DFT results

With PBEsol, we obtain for a gold-for-aluminum substitution (Au<sub>Al</sub>) in khatyrkite (copper dialuminide) (remark: not checked against measurements) a defect relaxation volume of 0.6 Å^3, a strain derivative of the formation energy under tensile biaxial strain in the (001) plane of -48 meV/% and a formation energy change per unit tensile strain under [100] uniaxial stress of -16 meV/%.

With r2SCAN, we obtain for the vacancy–phosphorus complex (V<sub>O</sub>–P<sub>Si</sub>) in low quartz (silicon dioxide) (net spin 1 μB at charge +2 and 0 μB at charge +1, in a metastable form at charge +1) a configuration-coordinate difference ΔQ between the q = +2 and q = +1 equilibrium geometries of 2.35 amu^½ Å and a maximum atomic displacement between charge states +2 and +1 of 0.32 Å.

Calculations on Al on Ga's site in InGaZnO4 [P2/m] (Ga and Zn ordered in rows, charge 0, Cs symmetry, atom: the defect's Al, with 5 O as neighbours) with r2SCAN yield a maximum eigenvalue of the atom's 3×3 on-site Hessian block (all other atoms frozen) of 25.5 eV/Å², a middle eigenvalue of the on-site force-constant matrix with all other atoms held fixed of 24.4 eV/Å² and an on-site force constant along the softest direction (all other atoms fixed) of 12.3 eV/Å².

With TASK on r²SCAN geometries, we obtain for monoclinic β-Ga<sub>2</sub>O<sub>3</sub> (C2/m) with 1.11% of the O atoms replaced by F (6.3×10²⁰ cm⁻³) (periodic array of neutral dopants, site beside 3 Ga (1 of them tetrahedral), at the undoped r2SCAN lattice, site symmetry m, no spin-orbit coupling) (remark: not checked against measurements; another form is close in energy, and other methods may prefer it) a height of the Fermi level above the conduction band bottom in the undoped crystal with the same free-electron density and a uniform neutralising background of 0.776 eV.

Calculations on gaseous NbH3⁺ (doublet, cation of: niobium trihydride) with ωB97X-D3(BJ) yield a vibrational zero-point energy of 0.468 eV.

With transition-state theory on r²SCAN+rVV10, we obtain for a single Ti atom adsorbed at a close-packed step of Mo(110) (remark: this method missed its lab check on barriers; the slab's magnetism may be an artefact) a jump rate per path over the step edge to the lower terrace at 25 °C of 1.8e-10 s⁻¹, a jump rate per path over the step edge to the lower terrace at 100 °C of 5.7e-06 s⁻¹, a jump rate per path over the step edge to the lower terrace at 250 °C of 0.78 s⁻¹ and a jump rate per path over the step edge to the lower terrace at 400 °C of 550 s⁻¹.

Calculations on SiH<sub>4</sub>/H(1 ML, fcc)/Co(0001) (coverage 1.19 per nm², intact) with r²SCAN+rVV10 yield a Bader charge on the adsorbate (net, positive for electron loss) of -0.01 e, a work function change upon adsorption of -0.03 eV and an adsorbate magnetic moment, Hirshfeld spin analysis, magnitude of 0.00 μB.

With rev-vdW-DF2, we obtain for CCH<sub>2</sub>CH<sub>2</sub>C on Ir(211) with 3.7 preadsorbed O atoms per nm² (1.09 nm² cell) a Bader charge on the adsorbate (net) of -0.36 e, an adsorption-induced work function change of -0.57 eV and a highest harmonic wavenumber of the adsorbate of 2992 cm-1.

Calculations on the reaction Rh(acac)(CO)2* → Rh(acac)(CO)* + CO* on Rh(111) (acac: acetylacetonate) with RPBE//rev-vdW-DF2 (remark: this method puts whole depositions too far uphill) yield a reaction energy with each species adsorbed separately of -0.17 eV.

Calculations on the gas-phase dissociation C5Me5⁺ → C9H12⁺ (SMILES CC1=C(C)C(C)=C(C)[C]1) + CH3 (parent molecule: pentamethylcyclopentadienyl radical) with ωB97M-V//ωB97X-D3(BJ) (remark: not checked against measurements; a ground state's spin is unsure) yield a dissociation energy at 0 K of 4.88 eV.

Calculations on the aqueous cleavage of the Si-O bond of SiF3-OB(OH)2 (a cluster model of borosilicate glass) by OH⁻ (3 further explicit waters, etchant at 1 mol/L, associative path) with LC-ωPBE-D3(BJ)/SMD//B3LYP-D4 (remark: this method missed its lab check) yield a ΔG of the product complex vs. separated reactants (25 °C) of -82.4 kJ/mol.

Calculations on N substituting for O in a stack of amorphous SiO<sub>2</sub> sandwiched between Ru(0001) electrodes, with 1.1 nm⁻² of excess O (4.4 Å from the electrode's outer plane at interface 1, in the amorphous SiO2, at a site bonded to 2 Si, 10.5×10¹³ per cm²) with LAK (remark: one site in one model; only its sign was checked against measurements) yield a change in n-type Schottky barrier height, ΔSBH_n (positive with rising EWF) of 1.74 eV.

With r²SCAN+rVV10, we obtain for tetragonal (P42/nmc) Hf0.5Zr0.5O2 with La on 3.12% of the cation sites, Al on 3.12% of the cation sites and compensating vacancies on 1.56% of the O sites (stress-free, one quasi-random Hf15Zr15LaAlO63 cell) (remark: the tetragonal cell is distorted, and is tetragonal only on average) an ECN(Al) of 4.2, a mean bond length at Al sites of 1.841 Å, an ECN(O) of 3.3 and a mean bond length at O sites of 2.132 Å.

Calculations on titanium disilicide [Fddd] (C54 structure, axes b < a < c, in tension along [010], other stresses relaxed) with r2SCAN yield a length of the most stretched Ti–Si bond at 12.5% tensile strain of 3.017 Å, a length of the most stretched Ti–Si bond at 15% tensile strain of 3.075 Å, a length of the most stretched Ti–Si bond at 17.5% tensile strain of 3.134 Å, a length of the most stretched Ti–Si bond at 20% tensile strain of 3.194 Å and a length of the most stretched Ti–Si bond at 22.5% tensile strain of 3.254 Å.

With ωB97X-D3(BJ), we obtain for gaseous COBr2 (name: carbonyl bromide) a C partial atomic charge (Hirshfeld) of 0.13 e, an O partial atomic charge (Hirshfeld) of -0.19 e and a Hirshfeld charge on each Br atom of 0.03 e.

Calculations on N on O's site in amorphous In-Ga-Zn oxide (In:Ga:Zn = 2:3:1) (at an O site originally bonded to Ga at 1.84 Å, Ga at 1.87 Å, In at 2.07 Å) with HSE06 (remark: a learned potential made the glass; not checked against measurements, and a related check on crystals missed; a single hole may be bound too weakly; one site in one model) yield a charge-state transition level (+/0) under the CBM of 1.67 eV, a charge-state transition level (0/-) under the CBM of 1.05 eV, a charge-state transition level (+/0) referenced to the VBM of 1.02 eV and a charge-state transition level (0/-) referenced to the VBM of 1.64 eV.